bixbyite diindium trioxide, nitrogen dopant on an oxygen site complexed with a missing oxygen atom (N_O–v_O), total magnetization (μB): 0 for q = +3, 1 for q = +2, metastable minimum for q = +2 | HISS (remark: one charge is never the lowest (negative U); the pair isn't bound at some charges; the host also self-traps holes; from an extrapolated curve; such barriers missed their lab check, and real ones can be far lower) | Marcus capture barrier (hole capture at charge +2): 2.06 eV
4H-carborundum, vanadium dopant on a silicon site complexed with a missing carbon atom, C(h) and Si(h) sites, total moment 0 μB at q = -1 and 1 μB at q = -2, metastable geometry at q = -2 | DFT-HSE06 (remark: such barriers missed their lab check, and real ones can be far lower) | Marcus capture barrier (electron capture at charge -1): 0.02 eV
β-trisilicon tetranitride, boron dopant on a silicon site complexed with a missing nitrogen atom (B_Si–v_N), at the N site with 3 Si neighbors (average distance 1.73 Å), spin moment 0 μB in the +2 charge state and 1 μB in the +1 charge state | DFT-HSE06 (remark: one charge is never the lowest (negative U); such barriers missed their lab check, and real ones can be far lower) | Marcus capture barrier (electron capture at charge +2): 0.52 eV | classical capture barrier from the configuration-coordinate curves (hole capture at charge +1): 0.02 eV | Marcus capture barrier (hole capture at charge +1): 0.03 eV
monoclinic HfO2 (P21/c), N on O's site next to a vacancy of O, on the O site with 3 Hf neighbours at a mean 2.08 Å and the O site with 3 Hf neighbours at a mean 2.08 Å, net spin 0 μB at charge +3 and 1 μB at charge +2, in a metastable form at charge +3 | HISS (remark: a lower electronic state was found; one charge is never the lowest (negative U); the carrier changes its orbital on the way; one vibration describes it poorly; such barriers missed their lab check, and real ones can be far lower) | Marcus capture barrier (electron capture at charge +3): 0.20 eV